{"formula": "TbPdP", "sg": "P63/mmc", "xc": "PBEsol, Reuss's bound at 300 K", "Reuss lower bound on the bulk modulus at room temperature from GGA-PBEsol [GPa]": 117}
{"formula": "NaLi2Br3", "sg": "P-3m1", "xc": "PBEsol, Reuss's bound at 300 K", "Reuss lower bound on the bulk modulus at room temperature from GGA-PBEsol [GPa]": 22}
{"formula": "BaAu2Si2", "sg": "I4/mmm", "xc": "PBEsol, Reuss's bound at 300 K", "Reuss lower bound on the bulk modulus at room temperature from GGA-PBEsol [GPa]": 83.9}
{"formula": "Y2S3", "sg": "R-3c", "xc": "PBEsol, Reuss's bound at 300 K", "Reuss lower bound on the bulk modulus at room temperature from GGA-PBEsol [GPa]": 74}
{"formula": "Nb5B3C", "sg": "Cmcm", "xc": "PBEsol, Reuss's bound at 300 K", "Reuss lower bound on the bulk modulus at room temperature from GGA-PBEsol [GPa]": 252.3}
{"formula": "AgZn3", "sg": "P63/mmc", "xc": "PBEsol, Reuss's bound at 300 K", "Reuss lower bound on the bulk modulus at room temperature from GGA-PBEsol [GPa]": 95}
{"formula": "MgRh3SiB", "sg": "P-62m", "xc": "PBEsol, Reuss's bound at 300 K", "Reuss lower bound on the bulk modulus at room temperature from GGA-PBEsol [GPa]": 201.7}
{"formula": "ErZnGa", "sg": "P63mc", "xc": "PBEsol, Reuss's bound at 300 K", "Reuss lower bound on the bulk modulus at room temperature from GGA-PBEsol [GPa]": 81.4}